r2SCAN+rVV10 run on bare (0001) face of ruthenium, reaction [C2H3O2]* + MoCl5 → Cl* + [C2H3O2]MoCl4* at a full inhibitor layer of acetic acid (bound by AcOH → C2H3O2* + ½ H2; 7.6 per nm²), 1.57 nm² cell finished: transition-state Bader charge of the reacting Ru atom = 0.28 e, transition-state Bader charge of the reacting O atom = -1.18 e, transition-state Bader charge of the reacting Mo atom = 1.97 e, transition-state Bader charge of the reacting Cl atom = -0.60 e